Compound  System  Method  Remark  Result
amorphous indium gallium zinc oxide with an atomic ratio of In:Ga:Zn = 4:2:3  Ga atom (bonded to 4 O; 3.65 Å from the defect) at an O vacancy holding one H (charge -1; as H on metal; the missing O was bonded to 2 In and 1 Ga; nearest metals Ga at 1.7 Å, In at 2.1 Å, Zn at 2.7 Å, In at 3.4 Å and Zn at 3.5 Å)  DFT-r2SCAN  such values missed their lab check; a learned potential made the glass; it may ionize in a larger cell; metals trap two of the electrons, and in HSE06 such forms are almost never as stable as charge +1; includes a lasting rearrangement of the glass  quadrupole coupling C_Q of ⁷¹Ga 15.7 MHz; field-gradient asymmetry η 0.40
amorphous Ga2O3  Ga atom (bonded to 5 O; 3.18 Å from the defect) at interstitial H (charge -1; as H on metal; nearest metals Ga at 1.5 Å, Ga at 1.9 Å, Ga at 2.9 Å, Ga at 3.2 Å and Ga at 3.3 Å)  HSE06 on r2SCAN geometries  such values missed their lab check; a learned potential made the glass; usually not the lowest form at this charge  quadrupole coupling C_Q of ⁷¹Ga -20.8 MHz